Computed values

formula  space group  system  method  remark  result
TaRu$_{2}$Rh  P4/mmm, no. 123  neutral $\mathrm{Rh_{Ta}}$ defect, relative to the pure elements, supercell of 32 atoms  r2SCAN+rVV10  -  formation enthalpy 2.06 eV
Ti5InBi2  I4/mcm  (101) surface, 12.0 Å film  r2SCAN+SOC  -  density of states N(E) averaged over approximately E$_{F}$ ± 0.2 eV 1.105 states/eV per atom
Ca$_{3}$Sn  P6$_{3}$/mmc, no. 194  -  optB88-vdW  doubtful: it includes the strain energy of another functional's geometry  ΔE$_{f}$ -0.48 eV per atom
Y$_{5}$Ge$_{3}$  Fmmm, no. 69  $\mathrm{Zn_{Ge}}$ defect (9-fold site), on 1 of 12 sublattice sites  r2SCAN+rVV10  -  ΔE$_{sub}$ 1.49 eV